Compound, Case, Method, Remark, Result
surface reaction CHC(O)CHC(O)O(ads) + O(ads) → CC(O)CHC(O)O(ads) + OH(ads) on Pt(111), -, r2SCAN+rVV10//rev-vdW-DF2, the same calculation in rev-vdW-DF2 missed its lab check, activation barrier from the separately adsorbed reactants 1.61 eV
surface reaction Hf(CH2)(CH3)* → Hf(CH3)* + CH2* on the Si termination of HfSi(210) indexed with b < c < a, -, optB88-vdW//rev-vdW-DF2, the same calculation in rev-vdW-DF2 missed its lab check, activation barrier from the adsorbed reactant 1.14 eV
gas-phase protolysis Ru(Me-amd)2(CO)2 + (CH3)3CNH2 → Ru((CH3)3CNH)(Me-amd)(CO)2 + HMe-amd, "HMe-amd: N,N'-dimethylacetamidine, Me-amd: N,N'-dimethylacetamidinate", ωB97X-D3(BJ), -, "activation entropy at 298 K and 1 bar (from separated reactants, singlet path) -212.3 J/(mol K); zero-point contribution to the activation enthalpy (from separated reactants, singlet path) -0.6 kJ/mol"
reaction in which H2SO5 oxidizes the Si-Si bond of the silicon model cluster Si(SiH3)3-SiH3 in water, "microsolvated by 3 additional waters, 1 M etchant with its components preassociated, oxidation in a single step", LC-ωPBE-D3(BJ)/SMD//B3LYP-D4, this method missed its lab check, "Gibbs energy barrier at 25 °C (largest rise from the reactants or any minimum reached first) 146.7 kJ/mol; log10 of the Eyring rate per bond in s⁻¹ (25 °C, 1 mol/L of preassociated etchant) -12.9"
4H-SiC, "pair made of substitutional vanadium on the Si site and interstitial C, polytype 4H, quasicubic (k) Si lattice site, defect charge +2, total spin 1/2, point group ≈ Cs", HSE06, -, net spin on all the C atoms 0.42 electrons; net spin on all the Si atoms 0.15 electrons; net spin on all the V atoms 0.43 electrons
"NH2/H-terminated GaN(10-10) (NH2 on every top Ga, H on every top N) with 1.0 NH2 nm⁻² exchanged for F", "reaction NH2(surface) + 1/2 F2(g) → F(surface) + 1/2 N2(g) + H2(g), A = 0.99 nm² per surface cell", HSE06//r2SCAN+rVV10, not checked against measurements, mean reaction energy (from zero up to this coverage) -2.80 eV
polar orthorhombic (Pca21) ZrO2 with Ca on 3.12% of the cation sites and W on 3.12% of the cation sites, "stress-free, one quasi-random Zr30CaWO64 cell, uniform polarization reversal with oxygen crossing the cation planes, through Pbcm", r2SCAN+rVV10, not checked against measurements, "switching barrier 129.3 meV per formula unit; energy of the reversed state relative to the start, with the dopants left in place 0.1 meV per formula unit; spontaneous polarization (half the charge switched along c) 67.2 μC/cm²"
"amorphous mixed oxide of indium, gallium and zinc in the atomic proportions 1:1:4", "In atom (with a share of the trapped electrons; neighbours O at 2.07, 2.18, 2.41, 2.46 and 2.55 Å; nearest metal In at 2.94 Å; 3.82 Å from the defect) at interstitial H (charge -1; as a hydroxyl; nearest metals Zn at 2.5 Å, Zn at 2.5 Å, Zn at 2.5 Å, Zn at 2.8 Å and Ga at 3.2 Å)", HSE06 ΔSCF on r2SCAN geometries, "not checked against measurements; a learned potential made the glass; it may ionize in a larger cell; metals trap two of the electrons, and in HSE06 such forms are almost never as stable as charge +1; without the cell's charged background, about 0.2 eV higher per unit of positive charge", core-level In 3d binding-energy shift (relative to its element's mean in the defect-free film) -0.76 eV
SiH2I adsorbed on Si-terminated CoSi2(111) precovered with 3.4 (EtCp) per nm², lateral cell area: 1.49 nm², rev-vdW-DF2, "this method missed its lab check on clean surfaces; the layer rearranges into a higher form than its reference, and a lower one may exist; the layer has a lower arrangement that the search missed; the clean surface's cell may differ in width", change in adsorption energy from the clean surface (positive if weaker) 0.43 eV
polar orthorhombic (Pca21) ZrO2 with uncompensated vacancies on 3.12% of the O sites, "(111) film at -2% biaxial strain, Zr32O62 cell, uniform polarization reversal through the tetragonal structure", LDA, not checked against measurements, "switching barrier 37.2 meV per formula unit; energy of the reversed state relative to the start, with the dopants left in place -2.1 meV per formula unit; spontaneous polarization (half the charge switched along c) 63.9 μC/cm²"
reaction CoH(PF3)4(g) + 7/6 (CH3)2NNH2(g) → Co(s) + 4 PF3(g) + HCN(g) + 4/3 CH4(g) + 4/3 NH3(g), -, RPBE//rev-vdW-DF2, "this method missed its lab check, putting depositions too far uphill", electronic reaction energy 0.07 eV; reaction free energy with each gas at 1 bar (200 °C) -4.46 eV; reaction free energy with each gas at 1 bar (300 °C) -5.32 eV; reaction free energy with each gas at 1 bar (400 °C) -6.16 eV
α-cristobalite SiO2(101) with 4.9 single silanols per nm², "band of the Si-O stretch of O bonded to Ge and Si (mixed with the Ge-O stretch of O bonded to Ge and Si; one mode per cell) at the reacting site after the step Ge-O-H* + HfCl4 → Ge-O-HfCl3* + HCl (earlier: GeCl4 binds at O-H and loses Cl as HCl, then H2O replaces the grafted group's Cl with OH, releasing HCl (three times)), 1.6 nm² cell", PBEsol, not checked against measurements; the product may have lower forms, "infrared intensity (per cell, field normal to the surface) 240 km/mol"